DFT results

La2CoSiGe (Cm) (-1.6% strain applied along the [100] axis) was studied in N12, where its density of electronic states g(E) within roughly 0.2 eV on either side of the Fermi level equals 0.839 states/eV per atom.